Computed values

c-BN, point defect O_N, in its lowest form at each charge; HSE06 (remark: not checked against measurements); relaxation volume at charge +1, Fermi level at the top of the valence band 0.4 Å3; relaxation volume ΔV_rel of the +1 charge state, Fermi energy at the conduction band edge 1.0 Å3; dE_f/dε_∥ ((001) biaxial strain, tension positive, charge state +1, E_F = E_VBM) -17 meV/%; first derivative of the defect formation energy with respect to tensile strain, [110] uniaxial stress, q = +1, Fermi level pinned at the top of the valence band -8 meV/%
interstitial O atom in the vicinity of the a-HfO₂/a-InGaZnO₄ interface, 0.5 Å into the amorphous HfO2 from interface 1, bonded to 1 Hf + 1 O + 1 Zn at charge 0, bonded to 1 Hf + 1 In + 1 Zn at charge -2; HSE06 (remark: one site in one model; a metastable level; includes a wider rearrangement of the stack; not converged with the cell's size; its depth differs with its charge; this method missed its lab check); -1/-2 CTL referenced to the VBM of amorphous InGaZnO₄ 1.37 eV; (-1/-2) charge transition level below the CBM of amorphous InGaZnO₄ 1.26 eV; -1/-2 CTL referenced to the VBM of amorphous HfO₂ 1.09 eV; (-1/-2) charge transition level below the CBM of amorphous HfO₂ 4.47 eV